DFT results

formula & space group & case & method & remark & isotropic part of the ²⁹Si hyperfine tensor [MHz] & b(²⁹Si) (A∥ = a + 2b) [MHz] \\
\hline
4H-SiC & #186 & point defect Rh$_{\mathrm{Si}}$, 4H polytype, charge 0, spin 1/2, on the hexagonal site of Si, about Cs symmetry, nucleus: Si with 4 C at 1.87 to 1.89 Å, 3.12 Å from the atom with the most spin, mean of 2 alike & HSE & the isotropic part lacks core polarization & -20.8 & -1.50 \\